DFT results

## GaAlB2N4 (Cm, #8)
HSE06@PBE results
calculated smallest direct gap: 5.409 eV